[r2SCAN+U] Y₂Cu₂O₅ (yttrium copper oxide) (P6̄2m, no. 189): ρ_calc = 5.14 g/cm³